Simulation summary

When V5Sn (No. 65) is calculated with r2SCAN, the ρλ along the worst axis is 21.6 ×10⁻¹⁶ Ω m². When Sr2ZnBiSb (No. 36) is calculated with r2SCAN+rVV10, the effective mass of holes in the a direction is 0.34 mₑ, the mh* (∥ c) is 0.45 mₑ and the hole effective mass along the b axis is 0.51 mₑ. We ran r2SCAN on Mn6AlP4 (No. 187) and found that its formation energy from the elements is -0.5 eV/atom. When Tb2MnGa6 (No. 225) is calculated with r2SCAN, the shear modulus G is 45.6 GPa, the tensile modulus is 116 GPa, the Poisson's ratio is 0.27, the mass per unit volume is 7.92 g/cm³, the bulk modulus under hydrostatic loading is 84.2 GPa and the universal anisotropy index A^U is 0.94.